Computed values

According to DFT-r2SCAN, SrEuAu4Sn4 (No. 99) (remark: doubtful) has a near-Fermi-level density of states (DOS, window half-width ≈ 0.2 eV) of 0.662 states/eV per atom.

At the MACE-MPA-0 (machine-learned potential) level, ordered TaW0.25Mo0.75 (No. 69) shows a shear modulus (VRH average) of 80.93 GPa, an E_Hill of 221.2 GPa, a highest phonon frequency at q = 0 for the cell used in the calculation of 214.4 cm⁻¹, a relative energy E_rel (reference: Pmmm ordering) of 2.653 meV atom⁻¹, a ν (Hill average) of 0.366 and a longitudinal sound velocity v_l (polycrystalline) of 5.118 km/s.

According to r²SCAN+SOC, ScFe2CoC (P4/mmm) has a near-Fermi-level density of states (DOS, window half-width ≈ 0.2 eV) of 0.929 states/eV per atom, a highest spin magnetic moment among all atomic sites of 2.407 μB and a largest single-atom μ_orb (magnitude) of 0.127 μB.

At the DFT-r2SCAN level, Sc5Bi4Se (No. 87) shows an enthalpy of formation of -1.03 eV per atom.

At the PET-OMat-S (machine-learned potential) level, SrVMnP2 (No. 119) shows an enthalpy of formation of -0.82 eV per atom.

According to PBEsol+DMFT, Ti2Al3 (No. 139) has a long-time d-shell moment in the paramagnet (maximum over sites) of 0.195 μB, a max. instantaneous d moment of 1.642 μB and an effective mass enhancement of 1.188.

According to DFT-PBEsol, AgCu2Sn4 (No. 166) has a min. optical phonon freq. at Γ (imag. as negative) of 57.94 cm⁻¹.

According to HISS+SOC, AuPb (No. 194) has a volume per atom of 24.8 Å³/atom.

According to DFT-PBEsol, Sr3Mg3In2Ga (P-62m) has a c44 of 35.57 GPa, a ν (Hill average) of 0.272, a longitudinal sound velocity v_l (polycrystalline) of 3.798 km/s, a polycrystalline shear wave velocity of 2.126 km/s and a θ_D from the mean sound velocity of 230.1 K.

According to r²SCAN+D3(BJ), WTiMo2S8 (Imm2) (+1.6% uniaxial strain along [001]) has a near-Fermi-level density of states (DOS, window half-width ≈ 0.4 eV) of 0.251 states/eV per atom, a strain energy of 2.734 meV atom⁻¹ and an axial stress under uniaxial loading (tensile positive) of 3.165 GPa.

At the vdW-DF-C09 level, Ti10B5CSi4 (No. 6) shows a near-Fermi-level density of states (DOS, window half-width ≈ 0.4 eV) of 0.491 states/eV per atom.

According to DFT-HSE06, kotulskite (palladium monotelluride) (+2.25% shear strain between [1-100] and [0001]) has a calculated electronic band gap of 0.00 eV. When unstrained PdTe (NiAs type, P63/mmc) is measured, the band gap is 0 eV (a metal, no gap).

At the DFT-HSE06 level, ordered Ta0.5Nb0.5Sn2 (No. 97) (+4.5% biaxial strain in the (110) plane, other dimensions held) shows a calculated electronic band gap of 0.00 eV.

According to TPSS, TaMoNiAl (No. 216) (+0.75% uniaxial strain along [001]) has a volume per atom of 14.7 Å³/atom.

At the PBEsol+DMFT level, Ti3FeAl4 (No. 123) (on the lattice of Mn3FeAl4) shows a long-time d-shell moment in the paramagnet (maximum over sites) of 0.229 μB, a max. instantaneous d moment of 1.668 μB and an effective mass enhancement of 1.244.

At the PET-OMat-S (machine-learned potential) level, TiFe2Al (P4/mmm) (-2.25% biaxial strain in the (100) plane, other dimensions held) (remark: without LO-TO splitting) shows a highest optical phonon frequency at Γ of 390 cm⁻¹.

According to DFT-PBEsol, VCr2GaB4 (No. 47) has a B_0 of 259 GPa.

At the SevenNet-0 (machine-learned potential) level, Co2Ag2Ir3 (No. 8) (-1.6% biaxial strain in the (001) plane) shows a strain energy of 1.789 meV atom⁻¹ and an avg. in-plane stress (+ = tension) of -1.129 GPa.

According to DFT-HSE06, tetragonal calcium titanium oxide perovskite (-2.25% uniaxial strain along [001], other dimensions held) has a mean nearest-neighbour (NN) spacing of 2.015 Å, a distance from oxygen to the closest atom in its first coordination shell of 1.895 Å and a longest O–X distance (X = first-shell neighbor) of 1.941 Å.

At the SevenNet-0 (machine-learned potential) level, PbIn2SnO6 (No. 148) shows a shear modulus (VRH average) of 36.80 GPa, an E_Hill of 96.11 GPa, a c11 of 195.0 GPa, a c12 of 82.77 GPa, a c13 of 41.10 GPa and a c33 of 92.18 GPa.

At the DFT-r2SCAN level, SrMg2NiF8 (P2/m) (spins parallel) shows a net spin moment of 0.17 μ_B/atom.

At the DFT-HSE06 level, Cs2SiS3 (No. 12) (+3% uniaxial strain along [100]) shows a calculated minimum direct band gap of 4.084 eV, a strain energy of 1.929 meV atom⁻¹ and an axial stress under uniaxial loading (tensile positive) of 0.607 GPa.

At the DFT-PBEsol level, Cd6S2SeTe3 (Cm) shows an enthalpy of formation of -0.46 eV per atom.

At the HSE06+BSE level, NaZrPO5 (No. 15) (+1.2% biaxial strain in the (001) plane) shows a 50th-percentile optical transition energy of 8.939 eV.

At the LDA (VWN) level, Fe3Al (Fm-3m) (+1.5% uniaxial strain along [110]) shows a net spin moment of 1.37 μ_B/atom. In experiments on unstrained Fe3Al (Fm-3m), the saturation moment per atom is 1.3 μB.

At the WC level, RbPbGeO3F (No. 187) shows a calculated electronic band gap of 2.93 eV.

According to DFT-r2SCAN, ordered In0.5Ga0.5BAs2 (No. 1) has an enthalpy of formation of 0.02 eV per atom.

According to DFT (LDA), K2FeFCl4 (No. 123) (remark: not the ground state) has a highest spin magnetic moment among all atomic sites of 3.697 μB.

According to rev-vdW-DF2, Ru2NiCuAl2 (No. 99) has a calculated electronic band gap of 0.00 eV.

At the BEEF-vdW level, chalcopyrite AgAlS2 (I-42d) (+1% biaxial strain in the (100) plane) shows a strain energy of 0.815 meV atom⁻¹ and an avg. in-plane stress (+ = tension) of 0.625 GPa.

According to DFT-PBEsol, AgHoO2 (No. 166) (on the lattice of NaHoO2) (remark: doubtful: the gap is so narrow that the bands may be crossed or inverted) has a calculated electronic band gap of 0.02 eV.

According to BEEF-vdW, BeCd3TeS3 (Amm2) (on the lattice of BeHg3TeS3) has a 50th-percentile optical transition energy of 4.824 eV.